Computed values

GGA-PBEsol run on LaYAl2O6 [No. 44], strained +1.8% in shear between [001] and [100] finished: energy relative to the unstrained cell = 0.988 meV/atom, shear stress = 1.678 GPa
PET-MAD-S 1.6 (machine-learned potential) run on orthorhombic ruthenium diboride, uniaxial strain ε = -2.4% along [100] finished: energy relative to the unstrained cell = 6.730 meV/atom, uniaxial stress, positive in tension = -10.38 GPa
rev-vdW-DF2 run on ordered W0.5Mo0.5Te2 [No. 164], ε_biax = -1.6% in the (0001) plane (remark: doubtful) finished: energy relative to the unstrained cell = 6.526 meV/atom
MACE-MPA-0 (machine-learned potential) run on SrCaCd4Sb4 [No. 164], ε_biax = -1% in the (0001) plane finished: energy relative to the unstrained cell = 1.514 meV/atom, mean in-plane stress, positive in tension = -0.803 GPa